{"formula": "monoclinic HfO2", "sg": "P21/c", "case": "Br on O's site, on the O site with 3 Hf neighbours at a mean 2.08 Å, net spin 1 μB at charge 0 and 0 μB at charge -1", "xc": "r²SCAN", "remark": "one charge would lose its carrier to a band; such barriers missed their lab check, and real ones can be far lower", "classical activation energy for electron capture at charge 0, from the CC diagram [eV]": 0.13}
{"formula": "an SnS-type monolayer of GeS", "case": "at +4% strain along the armchair axis with the other axis held, uniform polarization reversal at fixed lattice", "xc": "HSE06 on r²SCAN+rVV10 geometries", "remark": "not checked against measurements; not at this method's own saddle", "polarisation switching barrier [meV per 4-atom cell]": 719.04}
{"formula": "gas-phase reaction WOF4(NMe3) → WOF4 + NMe3", "xc": "ωB97M(2)//PBE0-D3(BJ)", "remark": "this method missed its lab check", "BDE at 298 K [kJ/mol]": 120.0}
{"formula": "zirconium dioxide", "sg": "#137", "case": "sodium-on-zirconium substitution (Na_Zr)", "xc": "HSE06", "remark": "this charge state isn't settled", "shortest Na–O bond length, q = +3 [Å]": 2.18, "Δr(Na) from the lattice site, q = +3 [Å]": 0.33, "shortest Na–O bond length, q = +2 [Å]": 2.20, "Δr(Na) from the lattice site, q = +2 [Å]": 0.38, "shortest Na–O bond length, q = -1 [Å]": 2.25, "Δr(Na) from the lattice site, q = -1 [Å]": 0.07}
{"formula": "Mo(110) surface with a 1/2 ML (2×1) oxygen overlayer in threefold sites", "case": "C atom (in CH3In; bonded to 3 H and In) of reacted InMe3 (split into CH3In (on Mo) and 2 × CH3 (on Mo)), coverage 0.89 per nm²", "xc": "RPBE ΔSCF on r²SCAN+rVV10 geometries", "remark": "its lab check passed, but had no case like this; other products may be lower", "binding energy of the C 1s photoemission line (zero at the Fermi level, calibrated using one measured line) [eV]": 284.10}
{"formula": "pair of neutral In and W atoms in vacuum", "case": "lowest electronic state found, head-on collision, by centre-of-mass energy", "xc": "scalar-relativistic MP2", "remark": "not checked against measurements; lacks spin-orbit coupling, which matters here; less sure, as one determinant describes the pair poorly", "classical turning point at 10 eV [Å]": 1.783}
{"formula": "a-SiCN:H with 39 at.% H (modeled as Si₃₆N₂₂C₂₈H₅₄)", "case": "reaction Si-C + NH3 → Si-NH2 + H-C of one molecule with one Si-C bond, at one 1.85 Å bond picked as typical, with the attacked Si bonded to 1 N and 3 C, and the leaving C to 1 H and 3 Si at angles of 104°, 111° and 116° to the bond", "xc": "r²SCAN on r²SCAN+rVV10 geometries", "remark": "barely checked against measurements; the glass is a bond-switching model; probably about 0.2 eV too low, to judge by coupled cluster on molecules", "energy of the activated complex relative to the free gas and the bare glass [eV]": 3.47, "E_act with respect to the molecule's most favorable state next to the bond [eV]": 3.67}
{"formula": "gas-phase reaction Zr(N(CH3)2)3Cp → ZrH(N(CH3)2)2Cp + CH3NCH2", "xc": "RPBE//PBE0-D3(BJ)", "remark": "not checked against measurements", "molar enthalpy of reaction at 298 K [kJ/mol]": 130.4}
{"formula": "θ-CuGa₂", "case": "r2SCAN structure", "xc": "HSE06 + Boltzmann transport with a constant mean free path", "remark": "the same calculation in r2SCAN missed its lab check; a component's sign depends on the scattering that is assumed", "ordinary Hall coefficient R_0 at 295 K in a weak field parallel to a (negative for electron-like carriers) [×10⁻¹⁰ m³/C]": -0.494, "295 K low-field ordinary Hall coefficient (B along c, electrons negative, holes positive) [×10⁻¹⁰ m³/C]": 0.674, "orientation-averaged normal Hall coefficient at 295 K (low field, negative for n-type conduction) [×10⁻¹⁰ m³/C]": -0.104}
{"formula": "low-density a-InGaZnO₄ (ρ = 5.53 g/cm³)", "case": "In atom (neighbours O at 2.05, 2.07, 2.18, 2.19 and 2.23 Å; nearest metal In at 3.14 Å; 2.35 Å from the defect) at an O vacancy (charge +2; the missing O was bonded to 3 In; nearest metals In at 2.3 Å, In at 2.4 Å, In at 3.0 Å, Ga at 3.5 Å and In at 3.6 Å)", "xc": "LAK ΔSCF on r²SCAN geometries", "remark": "not checked against measurements; a learned potential made the glass; includes a lasting rearrangement of the glass; without the cell's charged background, about 0.2 eV higher per unit of positive charge", "ΔBE(In 3d) relative to the In mean in the defect-free film [eV]": 0.09}
{"formula": "clean Si(001)-(2×1) with a subsurface Ge atom under the reaction site", "case": "reaction SiH2Cl2(g) → SiHCl2* + H* (dissociative adsorption) at the two atoms of one dimer (bare Si and bare Si), 2.36 nm² cell", "xc": "transition-state theory on r²SCAN+rVV10", "remark": "this method missed its lab check on barriers", "log10 of the surface reaction rate constant in s⁻¹, starting from the adsorbed state, at 800 °C": 10.9, "log10 of the surface reaction rate constant in s⁻¹, starting from the adsorbed state, at 1000 °C": 11.0}
{"formula": "clean Si(001)-(2×1) with a subsurface Sn atom under the reaction site", "case": "reaction AsH3(g) → AsH2* + H* (dissociative adsorption) at the two atoms of one dimer (bare Si and bare Si), 2.36 nm² cell", "xc": "r²SCAN+rVV10", "length of the newly formed As-Si bond in the product [Å]": 2.38, "length of the newly formed H-Si bond in the product [Å]": 1.49}